DFT results

| Crystal | Space group | System | Method | Result |
|---|---|---|---|---|
| PbWSe4 | P2/m | on the lattice of SnWSe4 | rev-vdW-DF2 | average nearest-neighbor distance ⟨d_NN⟩ 2.583 Å; average Pb-site bond length (6 nearest neighbors) 2.885 Å |
| rock salt silver chloride | - | shear strain of +1.5% between the [001] and [110] directions | DFT (PBEsol) | average nearest-neighbor distance ⟨d_NN⟩ 2.722 Å; min. Ag–1NN distance 2.722 Å; longest Ag–neighbour distance in the first coordination sphere 2.722 Å |
| MgCdZn2O4 | P4mm, no. 99 | with the lattice vectors of MgCdSn2O4 | r2SCAN+rVV10 | average nearest-neighbor distance ⟨d_NN⟩ 2.005 Å; average Zn-site bond length (4 nearest neighbors) 1.989 Å |
| MoOS | F-43m, no. 216 | shear strain of +5.4% between the [001] and [110] directions | DFT (PBE) | average nearest-neighbor distance ⟨d_NN⟩ 2.336 Å; min. Mo–1NN distance 2.309 Å; longest Mo–neighbour distance in the first coordination sphere 2.500 Å |
| WMo3S4Se4 | Cm | +4.5% uniaxial strain along [001], other dimensions held | PBE+D3(BJ) | average nearest-neighbor distance ⟨d_NN⟩ 2.455 Å; min. W–1NN distance 2.422 Å; longest W–neighbour distance in the first coordination sphere 2.535 Å |
| IrRuSi2 | Pmn21, no. 31 | with the lattice vectors of IrNiSi2 | DFT (PBE) | average nearest-neighbor distance ⟨d_NN⟩ 2.392 Å; average Ru-site bond length (10 nearest neighbors) 2.585 Å |
| LiGaSSe | P3m1, no. 156 | with the lattice vectors of InGaSSe | PBE+D3(BJ) | average nearest-neighbor distance ⟨d_NN⟩ 2.396 Å; average Li-site bond length (4 nearest neighbors) 2.400 Å |
| CoPtBr4 | - | sheet | DFT (PBEsol) | average nearest-neighbor distance ⟨d_NN⟩ 2.499 Å; distance between the outermost atomic planes 2.812 Å; a-axis length 3.751 Å; lattice parameter b 6.411 Å; average Pt-site bond length (6 nearest neighbors) 2.583 Å |
| InGaPAs | P3m1, no. 156 | +3% (0001) biaxial strain, out-of-plane dimension fixed | DFT (PBE) | average nearest-neighbor distance ⟨d_NN⟩ 2.534 Å; min. In–1NN distance 2.599 Å; longest In–neighbour distance in the first coordination sphere 2.707 Å |
| ordered W0.75Mo0.25O3 | Cmmm, no. 65 | shear strain of +2.25% between the [001] and [100] directions | DFT-LDA | average nearest-neighbor distance ⟨d_NN⟩ 1.891 Å; min. W–1NN distance 1.892 Å; longest W–neighbour distance in the first coordination sphere 1.901 Å |
| NbCo2Al | P4/mmm | on the lattice of MoCo2Al | DFT (PBE) | average nearest-neighbor distance ⟨d_NN⟩ 2.487 Å; average Nb-site bond length (12 nearest neighbors) 2.671 Å |
| HfZr2N3 | Cm, no. 8 | +2.4% axial strain along [001] at fixed cross-section | r2SCAN meta-GGA | average nearest-neighbor distance ⟨d_NN⟩ 2.277 Å; min. N–1NN distance 2.264 Å; longest N–neighbour distance in the first coordination sphere 2.366 Å |
| CoPt2Ni | Pmmm | +3% biaxial strain in the (100) plane, other dimensions held | DFT (PBEsol) | average nearest-neighbor distance ⟨d_NN⟩ 2.666 Å; min. Ni–1NN distance 2.666 Å; longest Ni–neighbour distance in the first coordination sphere 2.748 Å |
| NaH | Fm-3m | +1% biaxial strain in the (001) plane, other dimensions held | DFT (PBEsol) | average nearest-neighbor distance ⟨d_NN⟩ 2.397 Å; min. H–1NN distance 2.397 Å; longest H–neighbour distance in the first coordination sphere 2.421 Å |
| FePO3 | R3m | -1.5% biaxial strain in the (0001) plane, other dimensions held | DFT (PBEsol) | average nearest-neighbor distance ⟨d_NN⟩ 1.700 Å; min. Fe–1NN distance 1.882 Å; longest Fe–neighbour distance in the first coordination sphere 1.882 Å |
| Bi2SeS2 | - | two-dimensional (2D) nanosheet | DFT (PBE) | average nearest-neighbor distance ⟨d_NN⟩ 2.683 Å; distance between the outermost atomic planes 3.232 Å; a-axis length 4.075 Å; lattice parameter b 12.12 Å; average Bi-site bond length (3 nearest neighbors) 2.789 Å |
| Pb2Ge3Si3 | Cm | on the lattice of Sn2Ge3Si3 | DFT (PBEsol) | average nearest-neighbor distance ⟨d_NN⟩ 2.431 Å; average Pb-site bond length (4 nearest neighbors) 2.688 Å |
| Pb2SSe | - | sheet | DFT (PBE) | average nearest-neighbor distance ⟨d_NN⟩ 2.760 Å; distance between the outermost atomic planes 2.812 Å; a-axis length 4.329 Å; average Pb-site bond length (3 nearest neighbors) 2.904 Å |
| cubic lanthanum aluminate | Pm-3m, no. 221 | -3% axial strain along [001] at fixed cross-section | DFT (PBEsol) | average nearest-neighbor distance ⟨d_NN⟩ 2.009 Å; min. La–1NN distance 2.624 Å; longest La–neighbour distance in the first coordination sphere 2.664 Å |
| IrCu3 | Fm-3m, no. 225 | with the lattice vectors of CoCu3 | DFT (PBE) | average nearest-neighbor distance ⟨d_NN⟩ 2.484 Å; average Ir-site bond length (8 nearest neighbors) 2.484 Å |
| BaCuSF | P4/nmm | on the lattice of BaCuSeF | DFT (PBEsol) | average nearest-neighbor distance ⟨d_NN⟩ 2.536 Å; average S-site bond length (4 nearest neighbors) 2.437 Å |
| TlGaAlSb3 | Imm2, no. 44 | with the lattice vectors of InGaAlSb3 | DFT (PBEsol) | average nearest-neighbor distance ⟨d_NN⟩ 2.685 Å; average Tl-site bond length (4 nearest neighbors) 2.820 Å |
| Co2Ag2AlAs | P3m1 | +4.5% uniaxial strain along [0001], other dimensions held | DFT (PBE) | average nearest-neighbor distance ⟨d_NN⟩ 2.458 Å; min. Al–1NN distance 2.338 Å; longest Al–neighbour distance in the first coordination sphere 2.338 Å |
| NbW6MoPt4 | Pm, no. 6 | +2% (010) biaxial strain, out-of-plane dimension fixed | DFT (PBEsol) | average nearest-neighbor distance ⟨d_NN⟩ 2.714 Å; min. Pt–1NN distance 2.675 Å; longest Pt–neighbour distance in the first coordination sphere 3.107 Å |